DFT results

[RPBE-D3//r2SCAN+rVV10] 1,3-cyclohexadiene adsorbed on hydroxylated α-Al2O3(0001), with 15.3 bridging OH per nm², molecular adsorption, coverage 0.73 nm⁻² (remark: not checked against measurements): adsorption energy (negative if bound) = -0.64 eV
[RPBE-D3//r2SCAN+rVV10] SiH4 adsorbed on α-quartz SiO2(10-10) with 7.6 vicinal silanols per nm², coverage 0.76 per nm², intact (remark: the same calculation in r2SCAN+rVV10 missed its lab check): adsorption energy (negative if bound) = -0.18 eV
[RPA@PBEsol//r2SCAN+rVV10] H adatom on clean W(110), coverage of 0.88 × 10¹⁴ cm⁻² (remark: not checked against measurements): adsorption energy (negative if bound) = -3.06 eV
[r2SCAN+rVV10] CH2F2/m-HfO2(-111) adsorption system, fluorinated surface with 18.3 fluorine atoms/nm², molecular adsorption, coverage 0.76 nm⁻² (remark: not checked against measurements; the surface is metastable, as it has a lower form): adsorption energy (negative if bound) = -0.53 eV